Computed values

According to LAK on r2SCAN geometries, a Ga atom (bonded to 4 O; 3.97 Å from the defect) at an O vacancy (charge +2; the missing O was bonded to 2 Ga; nearest metals Ga at 2.5 Å, Ga at 2.9 Å, Ga at 3.2 Å, Ga at 3.4 Å and Ga at 3.6 Å) in glassy Ga2O3 (remark: such values missed their lab check; a learned potential made the glass; includes a lasting rearrangement of the glass) has a ⁷¹Ga NMR quadrupolar coupling parameter C_Q of -12.0 MHz. At the LAK on r2SCAN geometries level, a Zn atom (bonded to 4 O; 3.36 Å from the defect) at an O vacancy (charge +2; the missing O was bonded to 2 Ga and 1 Zn; nearest metals Zn at 2.8 Å, Ga at 2.9 Å, Ga at 3.0 Å, Zn at 3.0 Å and Ga at 3.3 Å) in gallium zinc oxide (amorphous, 1 Ga per 2 Zn) (remark: such values missed their lab check; a learned potential made the glass; includes a lasting rearrangement of the glass) shows a C_Q(⁶⁷Zn) of 25.3 MHz. At the DD-PBE0 on HSE06 geometries level, Al on Zr's site next to Ta on Zr's site in monoclinic ZrO2 in P21/c (charge +1, spin 1/2, about C1 symmetry, nucleus: Al with 6 O at 1.85 to 2.07 Å, part of the defect, 2.07 Å from the atom with the most spin) (remark: a lower, rearranged state exists) shows a site spin magnetisation (Voronoi-cell integration) of -0.008 electrons. At the r2SCAN+rVV10 level, graphene (free-standing) with a divacancy whose 4 rim atoms are N instead of C, plus one Ne atom shows a zero-point contribution to the permeation TS energy with respect to the isolated gas-phase species of 0.057 eV.